Calculated properties

## beta-tin-type InSb (I-4m2, no. 119)
r²SCAN results
density: 7.12 g/cm³
energy above competing phases: 212 meV/atom
cohesive energy: 2.51 eV/atom
states at Fermi level: 0.38 per eV per atom
experiment: InSb (F-43m): cohesive energy 128 kcal/mol, or 2.78 eV per atom (four-coordinate structure); InSb (cubic, F-43m): density 5.775 g/cm³ (300 K)

## orthorhombic RbOH·3H2O (Amm2, no. 38)
r²SCAN+rVV10 results
density: 2.24 g/cm³
energy above competing phases: 37 meV/atom
cohesive energy: 3.55 eV/atom

## rhombohedral Ba2SbBr (R-3m, no. 166)
r²SCAN+rVV10 results
density: 4.76 g/cm³
cohesive energy: 3.98 eV/atom

## TlVCl3 (Pnma)
r²SCAN+U results
density: 4.71 g/cm³
energy above competing phases: -16 meV/atom

## orthorhombic TiAg2BaSe4 (Ama2, no. 40)
r²SCAN results
density: 5.37 g/cm³
energy above competing phases: 24 meV/atom
cohesive energy: 3.95 eV/atom

## monoclinic Cu2Cs3O5 (C2/m, no. 12)
r²SCAN results
density: 4.25 g/cm³
energy above competing phases: 73 meV/atom
cohesive energy: 3.47 eV/atom

## tetragonal Ti2Sm2O5S2 (I4/mmm, no. 139)
GGA-PBE results
density: 5.25 g/cm³
energy above competing phases: -48 meV/atom

## Ca3Al2N4 (C2/c)
r²SCAN results
density: 3.21 g/cm³
energy above competing phases: -10 meV/atom
cohesive energy: 4.96 eV/atom
experiment: Ca3Al2N4 (monoclinic, first polymorph): density 3.097 g/cm³ (single crystal, calculated from X-ray cell)

## cubic MgBa2F6 (Fm-3m, no. 225)
r²SCAN+rVV10 results
density: 5.27 g/cm³
energy above competing phases: 57 meV/atom
cohesive energy: 5.35 eV/atom

## orthorhombic SiBPO6 (Fdd2, no. 43)
GGA-PBE results
density: 2.48 g/cm³
energy above competing phases: 44 meV/atom
cohesive energy: 6.08 eV/atom

## rhombohedral YKSe2 (R-3m, no. 166)
r²SCAN+rVV10 results
density: 4.16 g/cm³
energy above competing phases: -205 meV/atom
cohesive energy: 4.73 eV/atom

## tetragonal Zn2CoMn2 (I4/mmm, no. 139)
r²SCAN results
density: 7.45 g/cm³
cohesive energy: 2.99 eV/atom
states at Fermi level: 0.23 per eV per atom

## monoclinic TaCrF7 (C2/c, no. 15)
r²SCAN+U results
density: 3.95 g/cm³
energy above competing phases: 2 meV/atom

## tetragonal Mn2BaSb2 (I4/mmm, no. 139)
r²SCAN results
density: 5.79 g/cm³
cohesive energy: 3.47 eV/atom

## tetragonal ThNdGeP (I4_1md, no. 109)
r²SCAN results
density: 7.41 g/cm³
energy above competing phases: 10 meV/atom
states at Fermi level: 0.19 per eV per atom

## orthorhombic Bi3Ca2SrCs3 (Pmmn, no. 59)
r²SCAN+rVV10 results
density: 4.79 g/cm³
energy above competing phases: 5 meV/atom
cohesive energy: 2.73 eV/atom